| Compound | Symmetry | Case | Method | Remark | Result |
|---|---|---|---|---|---|
| TaLaBa2O6 | C2/m, no. 12 | As_O defect (4-fold site), 1 in 24 | DFT (r2SCAN) | - | net spin moment of the cell 1 μB; largest spin moment on one atom 0.415 μB |
| BaMnP2Se8 | P-3 | (10-10) surface, 15.8 Å film | hybrid DFT (HSE06) | - | magnetic moment 0.2 μB per atom |
| In4Ca3O9 | R32, no. 155 | - | DFT (r2SCAN) | - | volume 14 Å³ per atom |
| Hf2CSb | P63/mmc | (11-20) surface, 6.8 Å film | rev-vdW-DF2 | - | work function 4.1 eV |
| AlAgS2 | Pna21, no. 33 | - | DFT (r2SCAN) | - | formation energy -0.9 eV per atom |
| Sn3Si4 | C2/m, no. 12 | Vac_Sn^0 defect (site 3 of 3), 42-atom cell | DFT (r2SCAN) | - | density of states within about 0.4 eV of the Fermi level 0.141 states/eV per atom |
| RhFe3Ti4 | P4/mmm, no. 123 | - | DFT (r2SCAN) | doubtful | magnetic moment 0.1 μB per atom |
| RhSeI | P21/m, no. 11 | nanosheet, 1 layer | r2SCAN+D3(BJ) | - | ionization energy 5.4 eV |
| Sc3Te2S2 | P-1, no. 2 | - | optB88-vdW | - | density of states within about 0.4 eV of the Fermi level 0.348 states/eV per atom |
| CrTi2Zr2N5 | I4/mmm, no. 139 | - | MACE-MPA-0 (machine-learned potential) | - | lowest optical phonon at the zone centre (negative if imaginary) 93.60 cm⁻¹ |
| LuCuIn | P31m | Zr substituting for Lu, 1 in 9 | DFT (r2SCAN) | - | density of states within about 0.4 eV of the Fermi level 0.361 states/eV per atom |
| Tl4C2Se5S | P1 | - | PET-OMat-S (machine-learned potential) | doubtful: it relaxed to a cell whose proportions differ from the given one's by over 8% | volume 31 Å³ per atom |
| Cu6SbAsSe8 | Amm2 | - | DFT (r2SCAN) | - | density of states within about 0.4 eV of the Fermi level 0.509 states/eV per atom; energy of mixing from Cu3AsSe4 and Cu3SbSe4 in the Pmm2 structure 1.587 meV/atom |
| RuLaBa2O6 | R-3, no. 148 | Ge_Ru defect, 1 in 4 | DFT (r2SCAN) | not the ground state | substitution energy -0.5 eV |
| AgHf6Sb2 | P-62m, no. 189 | (10-10) surface, 20.0 Å film | HSE12s | - | calculated band gap 0.0 eV |
| Hf2Cu4Se5S | Pm, no. 6 | - | B1WC | - | onset of strong absorption (10 per μm) 2.465 eV; reflectance at 589 nm 31.05 %; refractive index at 589 nm 3.493; extinction coefficient at 589 nm 0.279; refractive index at 193 nm 2.128; extinction coefficient at 193 nm 1.410 |
| Sc3Te2Se2 | P-1 | - | DFT (r2SCAN) | - | density of states within about 0.4 eV of the Fermi level 0.363 states/eV per atom |
| Hg2MgS3 | Cmc21, no. 36 | (100) surface, 12.3 Å film | DFT-PBEsol | - | calculated smallest direct gap 1.410 eV |
| AlRuNbMg | F-43m, no. 216 | Al_Nb^0 defect, 32-atom cell | SCAN | doubtful: the moment doesn't fit the electron count, so bands are partly filled on this k-mesh | net spin moment of the cell 0.655 μB; largest spin moment on one atom 0.055 μB |
| CoC4N2H4Cl2 | Cmmm | sheet, 3 layers | DFT (r2SCAN) | doubtful: the cells may be in different spin or electronic states, so their differences needn't come from the stated change | ionization energy 5.3 eV |
| Zr3Sc2N4 | P-3m1, no. 164 | - | DFT-PBEsol | - | volume 13 Å³ per atom |
| RuV8 | I4/mmm, no. 139 | (110) surface, 18.8 Å film | MS-PBEl | - | work function 4.7 eV |
| BiHgBaRb | F-43m, no. 216 | (110) surface, 5.9 Å film | hybrid DFT (HSE06) | - | mean distance to the nearest neighbour 3.521 Å; distance between the film's outermost nuclei 4.593 Å; shortest distance between two atoms 3.317 Å |
| CuPd2CaSrGe3 | P1, no. 1 | - | PET-OMat-S (machine-learned potential) | - | formation energy -0.6 eV per atom |
| IrRu2W | Cmcm, no. 63 | - | DFT (r2SCAN) | - | elastic Debye temperature 479.4 K |
| MgAl2O4 | Cmcm | Ta substituting for Mg, 1 in 10 | Hartree-Fock | doubtful | calculated widest gap near the Fermi level 8.941 eV |
| Mg3BN3 | P63/mmc, no. 194 | Pd_Mg defect (3-fold site), 1 in 24 | hybrid DFT (HSE06) | - | substitution energy 3.6 eV |
| Al2GaCu5 | I4/mmm, no. 139 | (100) surface, 4.2 Å film | DFT-PBEsol | - | work function 4.8 eV |
| AgSbF6 | Fm-3m, no. 225 | - | DFT (r2SCAN) | - | formation energy -2.2 eV per atom |
| Cu2Bi6SiGeSe14 | P3, no. 143 | - | DFT (r2SCAN) | - | density 6.730 g/cm³; mean distance to the nearest neighbour 2.464 Å; lattice constant a 10.91 Å; lattice constant c 6.190 Å; mean distance from Si to its 4 nearest neighbours 2.287 Å; mean distance from Ge to its 4 nearest neighbours 2.367 Å |
| Ga3WHf2 | R-3m, no. 166 | - | DFT (r2SCAN) | - | formation energy -0.4 eV per atom |
| GaIrSc | Pnma, no. 62 | Pb_Ga defect, 1 in 8 | DFT (r2SCAN) | - | lattice constant a 6.412 Å; lattice constant b 4.301 Å; lattice constant c 7.560 Å; mean distance from the doped site to its 4 nearest neighbours 2.693 Å; change in volume per atom 2.484 % |